First-principles data

NbSn [P63/mmc] by DFT-r2SCAN → K_0 112 GPa
ScHf2Sn [Cmcm, no. 63] by DFT-r2SCAN → total magnetic moment per atom 0.00 Bohr magnetons per atom
LuZnPO [R-3m, no. 166] by DFT-r2SCAN → lattice thermal conductivity along the most conductive direction at 300 K (BTE, r2SCAN) 7.37 W/m-K
YZr3N4 [Cmmm, no. 65] by DFT-PBEsol → resistivity of a square wire of width 8 nm at 300 K 22.3 μΩ cm
NbO(AsO4) [P4/n, no. 85] by G0W0 with spin-orbit coupling → calculated energy band gap 5.48 eV
Ba3ThSe7 [Imm2, no. 44] by r2SCAN+rVV10 → K_0 44 GPa
monoclinic TaS3 [P21/m] by r2SCAN+rVV10 → plasma frequency along the b axis 3.55 eV, ω_p (E ∥ c) 0.29 eV, maximum plasma frequency over all directions 3.55 eV
lead squarate [I4/mcm, no. 140] by DD-RSH-CAM with spin-orbit coupling → calculated energy band gap 3.47 eV
Nb3S2 [I4/mmm, no. 139] by optB86b-vdW → total magnetic moment per atom 0.00 Bohr magnetons per atom
C15b Laves phase CaMgNi4 by DFT-r2SCAN → mass density 5.93 g/cm^3, energy above the lowest-energy combination of other phases 7 meV atom⁻¹, crystal binding energy relative to isolated atoms 3.87 eV/atom, electronic density of states at the Fermi level N(E_F) 0.71 per eV per atom
Y5BSe4 [I4/m, no. 87], (110) surface by DFT-r2SCAN → WF 2.69 eV
CaCd2O3 [Immm, no. 71] by Boltzmann equation in r2SCAN → wave-like tunneling fraction of the lattice thermal conductivity at 300 K from the Boltzmann transport equation with r2SCAN 3.50 %, κ_ph anisotropy ratio (max/min, 300 K, r2SCAN-BTE) 1.20, worst-direction phonon thermal conductivity k_ph at 300 K (Boltzmann transport, r2SCAN) 7.98 W/m-K, mean relative spectral width of the phonon modes at 300 K from Boltzmann transport theory at the r²SCAN level 4.02 %, BTE-calculated mean phonon thermal conductivity κ_ph at 300 K using the r²SCAN functional 8.77 W/m-K